First-principles data

cubic NaRb₃Br₄ (Pm3̄m) was studied in r²SCAN+D3(BJ) (remark: doubtful: it includes the strain energy of another functional's geometry), where its mixing energy relative to NaBr and RbBr in the Fm3̄m structure equals 60.84 meV per atom.